Simulation summary

DFT-PBEsol run on In3GaAl2N6 [P1] finished: conduction-band effective mass = 0.12 m0
WC run on InAlS3 [P6_3/mmc] finished: conduction-band effective mass = 0.14 m0
mBEEF run on CS14 [R-3m], at 6 GPa (remark: doubtful) finished: conduction-band effective mass = 1.85 m0
r2SCAN+D3(BJ) run on C50H48N6Se2 [P-1] finished: conduction-band effective mass = 2.57 m0
DFT-PBEsol run on Li2CrBr4 [C2/m], +1.6% biaxial strain in (010), no Poisson relaxation finished: conduction-band effective mass = 1.20 m0
DFT (LDA) run on ZnAl4As4S [R3m], -3.6% biaxial strain in (0001), no Poisson relaxation finished: conduction-band effective mass = 0.32 m0
HSE12 run on NaBa2Sr2B3N6 [Fmmm] finished: conduction-band effective mass = 0.38 m0
r2SCAN+D3(BJ) run on Pt5PdS12 [C2/m], +0.8% uniaxial strain parallel to [100] finished: conduction-band effective mass = 0.33 m0
DFT-PBEsol run on FeSi2 [Cmce], -1.5% biaxial strain in the (100) plane (remark: doubtful) finished: conduction-band effective mass = 5.08 m0
r2SCAN+D3(BJ) run on CaS2C2O6Br6 [R-3] finished: conduction-band effective mass = 1.12 m0
DFT-HSE06 run on MgZn5S4Se2 [P3m1] finished: conduction-band effective mass = 0.19 m0
DFT-PBEsol run on Ga4BP5 [R3m] finished: conduction-band effective mass = 0.24 m0
DFT-HSE06 run on K2PuCl6 [C2/m] (remark: doubtful) finished: conduction-band effective mass = 8.61 m0
r2SCAN+D3(BJ) run on La2GeBr2 [P-3m1], under +3.38% shear between [1-100] and [11-20] (remark: doubtful) finished: conduction-band effective mass = 0.34 m0
DFT (LDA) run on C10H6S2 [P-1] finished: conduction-band effective mass = 1.70 m0
DFT-PBEsol run on CsGeO6Cl [P312], +0.8% uniaxial strain along [11-20] finished: conduction-band effective mass = 0.71 m0